DFT results

According to MACE-MPA-0 (machine-learned potential), VCrNi$_8$ in P4/m, no. 83 (remark: without LO-TO splitting) has a highest Γ-point phonon frequency of 247 cm^-1. At the PET-OMAD-S+D3(BJ) (machine-learned potential) level, TiAs$_2$S$_6$ in R3, no. 146 shows a polycrystalline shear modulus in the Voigt-Reuss-Hill approximation of 16.06 GPa, a modulus of elasticity (Hill average) of 36.14 GPa, an elastic constant C$_{11}$ of 45.40 GPa, an elastic constant C$_{12}$ of 8.26 GPa, an elastic constant C$_{13}$ of -0.21 GPa and an elastic constant C$_{33}$ of 39.67 GPa.